Q: What does PW6B95-D3(BJ)//ωB97X-D3(BJ) give for the protonolysis reaction Si(CH3)4(g) + CH3CH2OH(g) → Si(CH3)3(OCH2CH3)(g) + CH4(g)?
A: The enthalpy change of the reaction at 298 K is -110.8 kJ mol⁻¹.

Task: estimate the r2SCAN-D4//ωB97X-D3(BJ) result for the gas-phase reaction of the N,N'-dimethylacetamidinate complex Rh(Me-amd)(CO)2 with N2H4 to form Rh(NH2NH)(CO)2 and N,N'-dimethylacetamidine (HMe-amd: N,N'-dimethylacetamidine, Me-amd: N,N'-dimethylacetamidinate) (remark: the same calculation in ωB97M-V missed its lab check on transition metals' reaction enthalpies).
Answer: enthalpy change of the reaction at 298 K 31.3 kJ mol⁻¹